* BCl3 adsorbed on amorphous Al2O3 with 7.2 F per nm², coverage 0.90 per nm², reacted: split into BCl2 (on O) and Cl (on Al), 1 B-Cl bond opened: ωB97M-V//r²SCAN+rVV10 (remark: not checked against measurements; one small patch, and a learned potential made the glass; the surface is metastable, as it has a lower form; other products may be lower) reaction energy for chemisorption from the gas, with reaction at the surface (negative = exothermic) -2.12 eV
* HF adsorbed on bare Ti-terminated TiN(111), coverage 1.08 per nm², reacted: split into F (on Ti) and H (on Ti), 1 F-H bond opened: rev-vdW-DF2 (remark: the same calculation in r2SCAN+rVV10 missed its lab check; other products may be lower) reaction energy for chemisorption from the gas, with reaction at the surface (negative = exothermic) -4.01 eV
* GaMe3 adsorbed on amorphous SiO2 with 4.1 Si-CH3 per nm², coverage 0.69 per nm², reacted: split into GaC2H6 (on O) and CH3 (on Si), 1 Ga-C bond opened: r²SCAN+rVV10 (remark: not checked against measurements; one small patch, and a learned potential made the glass; other products may be lower) reaction energy for chemisorption from the gas, with reaction at the surface (negative = exothermic) -1.35 eV
* adsorbed BCl3 on a bare β-Si3N4 (0001) surface, coverage 0.67 per nm², reacted: split into BCl2 (on N and Si) and Cl (on Si), 1 B-Cl bond opened: HSE06-D3//r²SCAN+rVV10 (remark: not checked against measurements; the surface is metastable, as it has a lower form; other products may be lower) reaction energy for chemisorption from the gas, with reaction at the surface (negative = exothermic) -4.60 eV